DFT results

clean Ru(0001) vs. SiOCH modelled as methylated a-SiO2 with 2.8 Si-CH3/nm² and 1.4 OH/nm², initial uptake of bis(ethylcyclopentadienyl)ruthenium after the inhibitor acetic acid (100 Pa; a layer with a one-molecule gap in each cell wherever it stays, which leaves SiOCH with none), precursor at 10 Pa
functional: transition-state theory on r²SCAN+rVV10 (no better than guessing on published processes)
remark: this method missed its lab check on sticking probabilities; first steps on ideal surfaces, not a film's selectivity; one patch of a glass that a learned potential made; the limits are for a further step that takes 1 s or no time; the slab may have a lower form; this approach missed its lab check on selectivity; uptake on Ru(0001) is rough; uptake on SiOCH may be too high
lower limit of log10 of the uptake-rate ratio Ru(0001)/SiOCH at 150 °C: 10.7
upper bound for the uptake rate on Ru(0001) relative to that on SiOCH, as log10, at 150 °C: 14.7